Simulation summary

SrAs3 (space group C2/m); r2SCAN; mass per unit volume: 5.08 g/cm^3; decomposition energy (negative if stable): -40 meV per atom; E_coh: 3.32 eV/atom; D(EF): 0.05 per eV per atom
K2Co(SeO4)2·2H2O (space group P-1); r²SCAN+U; mass per unit volume: 3.21 g/cm^3; decomposition energy (negative if stable): -17 meV per atom
LaRuF7 (space group P212121); r²SCAN+rVV10; mass per unit volume: 5.67 g/cm^3; decomposition energy (negative if stable): 39 meV per atom; E_coh: 4.97 eV/atom
Hf2GeO2 (space group P-1); r2SCAN; mass per unit volume: 10.13 g/cm^3; decomposition energy (negative if stable): 53 meV per atom; E_coh: 6.96 eV/atom; D(EF): 0.12 per eV per atom
Cs3Rb(O2)3 (space group R-3c); r²SCAN+rVV10; mass per unit volume: 4.45 g/cm^3; decomposition energy (negative if stable): 21 meV per atom; E_coh: 3.08 eV/atom; D(EF): 0.91 per eV per atom
hcp Nb (space group P63/mmc), no spin; r2SCAN; mass per unit volume: 8.31 g/cm^3; E_coh: 6.12 eV/atom; D(EF): 1.336 per eV per atom [experiment: Nb (Im-3m): cohesive energy = 720.7 kJ/mol; Nb (cubic, Im-3m): density = 8.57 g/cm³ (298 K)]
Fe24AsSe3S20 (space group Cmm2); r2SCAN; mass per unit volume: 3.97 g/cm^3; decomposition energy (negative if stable): 13 meV per atom; E_coh: 4.28 eV/atom; D(EF): 0.19 per eV per atom
MgGeBi2 (space group P3m1); r²SCAN+rVV10; mass per unit volume: 7.22 g/cm^3; decomposition energy (negative if stable): 137 meV per atom; E_coh: 2.74 eV/atom; D(EF): 0.36 per eV per atom
Lu3TlC (space group Pm-3m); r2SCAN; mass per unit volume: 11.49 g/cm^3; E_coh: 5.18 eV/atom; D(EF): 0.054 per eV per atom
MgZnNiPtS4 (space group Pm); r²SCAN+rVV10; mass per unit volume: 5.62 g/cm^3; decomposition energy (negative if stable): 69 meV per atom; E_coh: 4.21 eV/atom; D(EF): 0.07 per eV per atom
rhombohedral FeF3 (space group R-3c); r²SCAN+U; mass per unit volume: 3.66 g/cm^3; decomposition energy (negative if stable): -275 meV per atom [experiment: density = 3.52 g/cm³ (293 K)]
ScMoO3 (space group R3c); r²SCAN+U; mass per unit volume: 5.27 g/cm^3; decomposition energy (negative if stable): 28 meV per atom
Mo2CoAs3 (space group Pnma); r²SCAN+rVV10; mass per unit volume: 8.58 g/cm^3; D(EF): 0.43 per eV per atom
Na4WO5 (space group P-1); r2SCAN; mass per unit volume: 4.98 g/cm^3; decomposition energy (negative if stable): -131 meV per atom; E_coh: 4.82 eV/atom
Cu2SnPS4F (space group P2_1); r²SCAN+rVV10; mass per unit volume: 4.22 g/cm^3; decomposition energy (negative if stable): 30 meV per atom; E_coh: 3.88 eV/atom
La3Ag3Al2 (space group Pm); r2SCAN; mass per unit volume: 6.52 g/cm^3; decomposition energy (negative if stable): 13 meV per atom; E_coh: 3.83 eV/atom; D(EF): 0.55 per eV per atom